crystal	space group	case	theory	remark	result	observed
Mg4N2HF	Imma	-	PBEsol	-	volume 11.1 Å³ per atom	-
ZrCrNi4	F-43m	-	MS1	not the ground state	density of states within about 0.4 eV of the Fermi level 0.817 states/eV per atom; spin polarisation near the Fermi level 0.96 %; largest spin moment on one atom 3.504 μB	-
Ca2LaInSe4	P2/m	-	MACE-MPA-0+D3(BJ) (machine-learned potential)	-	shear modulus (Hill average) 23.02 GPa; Young's modulus (Hill average) 58.01 GPa; Poisson's ratio (Hill average) 0.260; longitudinal speed of sound in a polycrystal 3.812 km/s; transverse speed of sound in a polycrystal 2.171 km/s; elastic Debye temperature 237.7 K	-
ZnAl2Se4	P-42m	Ga dopant on a Zn site, site fraction 1/8	r²SCAN+rVV10	-	net spin moment of the cell 0.990 μB; largest spin moment on one atom 0.255 μB	-
Fe3Si4	C2/m	(010) surface, 9.0 Å film	r2SCAN	-	surface energy 1.84 J/m²	-
LaScIn	P4/nmm	(1 0 0)-oriented surface, 9.4 Å slab	r2SCAN	doubtful: the cells may differ in a second way, such as a distortion that only some of them made, so their differences needn't come from the stated change	density of states within about 0.2 eV of the Fermi level 1.356 states/eV per atom	-
Pt5Ni7	C2/m	-	r2SCAN	-	bulk modulus 221 GPa	-
Sr3Ga2Al2	C2/m	Cd dopant on an Al site, site fraction 1/8	HSE06	-	substitution energy 0.32 eV	-
trigonal K2GeF6	-	-	PBEsol	-	shear modulus (Hill average) 12.85 GPa; Young's modulus (Hill average) 33.74 GPa; elastic constant C11 62.22 GPa; elastic constant C12 21.86 GPa; elastic constant C13 14.87 GPa; elastic constant C33 47.11 GPa	-
hexagonal ZrO	-	Co dopant on a Zr site (3-fold site), site fraction 1/18	r2SCAN	-	lattice constant a 5.270 Å; lattice constant c 3.179 Å; mean distance from the doped site to its 3 nearest neighbours 2.264 Å; change in volume per atom -0.958 %	-
Ag2ZnSiO4	Pc	Rh substituting for Zn, 1 in 4	r2SCAN	-	substitution energy 3.88 eV	-
Rh6In3B2Sn2	P-62m	neutral Sn antisite on the In site, 26-atom supercell	r2SCAN	-	mean outward shift of the defect site's first shell of neighbours -0.018 Å; largest shift of a host atom 0.035 Å	-
TaV2Fe3	P4/mmm	neutral Fe vacancy (4-fold site), 24-atom cell	PBEsol	-	spin polarisation near the Fermi level 4.15 %; net spin moment of the cell 0.328 μB; largest spin moment on one atom 0.423 μB	-
L10 NiPt	-	Ru dopant on a Ni site, site fraction 1/16	r2SCAN	-	lattice constant a 2.706 Å; lattice constant c 3.610 Å; mean distance from the doped site to its 12 nearest neighbours 2.670 Å; change in volume per atom 0.782 %	-
Hf2Pt2GaBi	I-42d	-	r²SCAN+D3(BJ)-ATM	-	formation energy -0.92 eV per atom	-
Ga5P3As2	Imm2	(1 0 0)-oriented surface, 5.9 Å slab	r2SCAN	-	electron affinity 4.87 eV	-
V2W	-	(10-10) film, about 11 Å thick ({211} on the underlying cubic axes), with Nb for the outermost V	PBEsol	-	computed band gap 0.00 eV	-
SbVO4	I4_1md	-	AK13	-	largest spin moment on one atom 1.963 μB	-
NiAs-type MgTe	P63/mmc	Ca substituting for Mg, 1 in 24	HSE06	doubtful: it includes the strain energy of another functional's geometry	substitution energy -1.42 eV	-
Pt5NiP	P4/mmm	-	vdW-DF3-opt1	not the ground state; doubtful	density of states within about 0.4 eV of the Fermi level 1.162 states/eV per atom	-
GaS	C2/m	-	rev-vdW-DF2	-	bulk modulus 34 GPa	GaS (P63/mmc): bulk modulus = 37 GPa
NbTi5Si6	Immm	neutral Ti vacancy (site 2 of 3), 24-atom cell	SOGGA	doubtful: the average over energy may be far from the value at the Fermi level itself, and can even change the other way	density of states within about 0.4 eV of the Fermi level 0.623 states/eV per atom	-
Ca2CdI6	C2/m	neutral I vacancy (next to 2 Ca and 1 Cd), 27-atom cell	r²SCAN0	-	computed gap between filled and empty levels 1.839 eV; net spin moment of the cell 1 μB; largest spin moment on one atom 0.374 μB	-
TiFeTe	F-43m	neutral Te antisite on the Fe site, 48-atom supercell	HSE06	-	mean outward shift of the defect site's first shell of neighbours 0.304 Å; largest shift of a host atom 0.422 Å	-